Calculated properties

CaFe$_{4}$(PO$_{4}$)$_{4}$ in P1
functional: r2SCAN+U shifted to the HSE06 gap
computed absorption onset energy minus bandgap: 0.22 eV
E$_{onset}$ (direct absorption, α = 10/μm): 4.13 eV
α at 589 nm (direct transitions only): 1.6 per μm
ideal solar cell efficiency for a 0.5 μm thick absorber with direct absorption only: 10.4 %

K$_{2}$CaPu$_{3}$O$_{12}$ in C2/m
functional: r2SCAN shifted to the HSE06 gap
computed absorption onset energy minus bandgap: 0.03 eV
E$_{onset}$ (direct absorption, α = 10/μm): 2.98 eV
α at 589 nm (direct transitions only): 0.00 per μm
ideal solar cell efficiency for a 0.5 μm thick absorber with direct absorption only: 9.1 %